Calculated properties

crystal  symmetry  case  theory  remark  result
BaLaTi2O6  P4/mmm  -  DFT-PBEsol  -  density of states within about 0.2 eV of the Fermi level 0.257 states/eV per atom
CrCo2  Cm  external pressure of 4 GPa  MEAM (force field)  -  volume 11.0 Å³ per atom
Pt2Al3  P63/mmc  -  DFT (LDA)  -  volume 16.6 Å³ per atom
Ga6AlInAs7Sb  Cm  under uniaxial strain of -0.5% in the [001] direction  DFT (r2SCAN)  -  volume 24.1 Å³ per atom
La6FeBi2  P-62m  in the Y6FeBi2 lattice  PBEsol+DMFT  -  largest lasting moment of a d shell in the paramagnet 0.573 μB; largest instantaneous moment of a d shell 1.898 μB; mass enhancement of the quasiparticles 1.134
PbZn2SeTe2  P3m1  -  SevenNet-0 (machine-learned potential)  -  elastic constant C44 4.18 GPa; Poisson's ratio (Hill average) 0.386; longitudinal speed of sound in a polycrystal 2.845 km/s; transverse speed of sound in a polycrystal 1.224 km/s; elastic Debye temperature 129.9 K
Y3AsS  P21/m  -  PET-MAD-S 1.6 (machine-learned potential)  -  shear modulus (Hill average) 44.37 GPa; Young's modulus (Hill average) 109.2 GPa; Poisson's ratio (Hill average) 0.231; longitudinal speed of sound in a polycrystal 5.070 km/s; transverse speed of sound in a polycrystal 2.999 km/s; elastic Debye temperature 337.6 K
ScIn6GaN8  P3m1  -  revTPSS  -  median energy of the optical transitions 4.116 eV
Sc4AlN5  I4/m  -  MACE-MPA-0 (machine-learned potential)  -  energy of formation -1.74 eV per atom
Ca2LaAsO6  P2_1/c  in the Ca2LaSbO6 lattice  DFT (r2SCAN)  -  mean distance to the nearest neighbour 2.044 Å; mean distance from the As site to its 6 nearest neighbours 1.890 Å
Hf2FeCo6  C2/m  +3% biaxial strain in the (010) plane, other dimensions held  DFT (r2SCAN)  -  density of states within about 0.2 eV of the Fermi level 0.880 states/eV per atom; spin polarisation near the Fermi level -53.76 %; largest spin moment on one atom 2.607 μB
Ba2MnTaO6  Fm-3m  -  MGGAC  -  net moment 0.40 μB per atom
Cs3SO4Br  P-43m  -  DFT (r2SCAN)  -  energy of formation -1.89 eV per atom
WCo2Pt  I4/mmm  external pressure of 5 GPa  LAK  -  net moment 0.00 μB per atom
layered perovskite Sr2TiO4  -  -  vdW-DF-cx  doubtful: the differences between the cells may be largely numerical noise or rounding  mean electron mass 0.60 electron masses
Ni7SiAs2  I4/mmm  -  DFT (r2SCAN)  -  energy of formation -0.32 eV per atom